Calculated properties

Calculations on the initial uptake of MoOCl4 after the inhibitor bis(dimethylamino)dimethylsilane (100 Pa; a full layer wherever it stays) on clean W(110) compared with amorphous SiO2 with an OH density of 4.1 nm⁻² (precursor pressure at the surface 10 Pa) with transition-state theory on optB88-vdW//r2SCAN+rVV10 (no better than guessing on published processes) (remark: r2SCAN+rVV10 missed its lab check on sticking probabilities; first steps on ideal surfaces, not a film's selectivity; one patch of a glass that a learned potential made; the slab has a lower form; this approach missed its lab check on selectivity; uptake on W(110) is rough) yield a decadic logarithm of the uptake rate ratio r(W(110))/r(SiO2) at 250 °C of 7.9.